Computed values

thermal ALD of Rh on Rh(111) from [RhCl(CO)2]2, then chd, doses: 10 Pa for 2 s then 100 Pa for 10 s, with 5 s purges, chd: 1,3-cyclohexadiene / a mean-field microkinetic model on optB88-vdW//rev-vdW-DF2 (worse than guessing on published processes) (remark: this model missed its lab check; the model has no sink for the precursor's carbon, so any that stays limits growth; no growth of Rh; that may be false, as this functional puts deposition too far uphill; a gap in growth may be false, as a full layer can jam in the model) / net Rh growth per cycle at 200 °C: 0.010 atoms/nm²